Simulation summary

Compound  Space group  Case  Functional  Result
Fe2PdPt3Ni2  Cmmm  -  DFT (r2SCAN)  electronic density of states near the Fermi level (within about 0.2 eV) 0.597 states/eV per atom; spin polarization P close to the Fermi level -57.05 %; highest spin magnetic moment among all atomic sites 3.412 μB
cubic chromium metal  #229  at 6 gigapascals  DFT (LDA)  electronic density of states near the Fermi level (within about 0.2 eV) 0.678 states/eV per atom; mean carrier speed at the Fermi energy 5.701 10⁵ m/s; Drude plasma energy ħω_p averaged over directions 7.881 eV; bulk resistivity × MFP, directional mean 5.239 10⁻¹⁶ Ω m²
CaCu5-type YNi₅  -  -  DFT (LDA)  electronic density of states near the Fermi level (within about 0.2 eV) 1.219 states/eV per atom; highest spin magnetic moment among all atomic sites 0.000 μB; spin polarization P close to the Fermi level -20.27 %
monoclinic TaNbTiSi₆  #3  -  DFT-PBEsol  electronic density of states near the Fermi level (within about 0.2 eV) 0.250 states/eV per atom
tetragonal HfGeN₂  #123  -  DFT-PBEsol  electronic density of states near the Fermi level (within about 0.2 eV) 0.369 states/eV per atom; mean carrier speed at the Fermi energy 7.320 10⁵ m/s; G_H 83.23 GPa; modulus of elasticity (Hill average) 219.9 GPa; single-crystal elastic constant C11 348.4 GPa; single-crystal elastic constant C12 159.1 GPa
VTi3Si4  Pm  on the lattice of HfTi3Si4  DFT-PBEsol  electronic density of states near the Fermi level (within about 0.2 eV) 0.595 states/eV per atom
δ-AuSn  #194  at 2 gigapascals  LDA (VWN)+SOC  electronic density of states near the Fermi level (within about 0.2 eV) 0.314 states/eV per atom; mean carrier speed at the Fermi energy 11.00 10⁵ m/s
monoclinic WMo₄As₄P  #8  under biaxial strain of +1.6% in the (001) plane  DFT-PBE  electronic density of states near the Fermi level (within about 0.2 eV) 0.456 states/eV per atom